| Compound | Symmetry | System | Theory | Remark | Energy relative to the ordered Fmm2 structure [meV per atom] |
|---|---|---|---|---|---|
| Ga₂Al₂SbPAs₂ | C2 | - | DFT-LDA | doubtful: it includes the strain energy of another functional's geometry | 7.877 |
| Li₃PS₂Se₂ | P-42m | 57% unlike-species pairs, Cmm2 ordering | DFT-LDA | doubtful: the cells may differ in a second way, such as a distortion that only some of them made, so their differences needn't come from the stated change | 2.694 |
| Cs2AgAuI3Cl3 | Amm2 | Amm2 order with 67% unlike pairs | r²SCAN0 | doubtful: it includes the strain energy of another functional's geometry | 5.882 |
| Na4Mg2SeS3 | Amm2 | - | SevenNet-l3i5 (machine-learned potential) | - | 1.660 |
| InGaAl2As2Sb2 | C2 | - | GGA-PBEsol | doubtful: it includes the strain energy of another functional's geometry | -1.105 |
| Nb₄C₃N | P-6m2 | - | PET-OMat-S (machine-learned potential) | - | -0.606 |
| Na₃PS₂Se₂ | Cc | ordered Cc structure | RPBE | doubtful: it includes the strain energy of another functional's geometry | 2.532 |
| Mg6As2BiSb | C2 | - | SevenNet-l3i5 (machine-learned potential) | - | -1.021 |
| Ga2Al2PN3 | Pmm2 | - | DFT-LDA | doubtful: it includes the strain energy of another functional's geometry | -10.22 |
| Ga₂Al₂Sb₃As | C2 | - | PBE+D3 | doubtful: it includes the strain energy of another functional's geometry | -0.950 |